Calculated properties

r2SCAN+rVV10, corrected for spin-orbit coupling predicts that Ba4Ga4SnSe12 in P-421c has a formation energy of -1.39 eV per atom.